| Formula | Symmetry | Theory | Result | experiment |
|---|---|---|---|---|
| CeCo12B6 | R-3m, #166 | r²SCAN + SOC | MAE density -1.01 MJ/m³; magnetic anisotropy ΔE -0.17 meV per magnetic atom; spin-only magnetisation 0.55 T | saturation moment per atom = 0.284 μB (SrNi12B6 type, 4.2 K) |
| NH$_4$V$_3$O$_7$ | P$\bar{1}$ | r²SCAN+U+rVV10 | atomic volume 9.7 Å3/atom | - |
| LiTl$_3$Mn$_2$Cl$_9$ | P$\bar{3}$m1 | hybrid DFT (HSE06) | largest magnitude of the magnetisation integrated over one Mn-centred atomic sphere 4.20 Bohr magnetons | - |
| Na$_3$PaF$_7$ | Cm | DFT (r2SCAN) | average QTAIM atomic volume of Na 8.7 Å3; average QTAIM atomic volume of Pa 17.7 Å3; average QTAIM atomic volume of F 16.8 Å3 | - |